Calculated properties

Hf3Zr2Co2 (space group No. 12)
functional: r2SCAN
shear modulus: 48.7 GPa
Young's modulus: 128 GPa
Poisson ratio: 0.32
density: 10.4 g/cm³
hydrostatic bulk modulus: 116 GPa
universal anisotropy index: 0.12

KGeTe3 (space group P-1)
functional: r2SCAN+rVV10
shear modulus: 7.4 GPa
Young's modulus: 19.4 GPa
Poisson ratio: 0.32
density: 4.63 g/cm³
hydrostatic bulk modulus: 16.9 GPa
universal anisotropy index: 4.0